When Y2SnTe4 (P1) (P1 order) is calculated with PBE0 (remark: doubtful: it includes the strain energy of another functional's geometry), the energy relative to the ordered C2/m structure is 1.357 meV/atom.
We ran DFT-r2SCAN on H$_4$SnNBr$_3$ (No. 146) and found that its calculated electronic band gap is 2.15 eV.